compound & case & functional & remark & result \\
\hline
O vacancy near the interface of monoclinic HfO₂(001) on amorphous SiO₂ & within monoclinic HfO₂, 0.7 Å away from interface no. 1 & DFT-HSE06 & one site in one model; a metastable level; the defect moves or rebonds away from this site; its rebonding leaves an atom further out short of a bond; this method missed its lab check & (+1/0) charge transition level above the VBM of monoclinic HfO₂ 4.37 eV \\
encounter complex for gas-phase conversion of Nb(CH₃)₂F₃ and Al(CH₃)₃ into Nb(CH₃)₃F₂ and Al(CH₃)₂F by ligand exchange & S = 0 & ωB97X-D3(BJ) & - & length of the Nb–F bond that is cleaved in the reaction 2.00 Å; Mayer bond order (MBO) of the Nb–F bond cleaved during the reaction 0.49; length of the Al–C bond that is cleaved in the reaction 2.02 Å; Mayer bond order (MBO) of the Al–C bond cleaved during the reaction 0.81; r(Nb–C) for the bond made in the reaction 2.79 Å; Nb–C Mayer BO (bond made in the reaction) 0.26 \\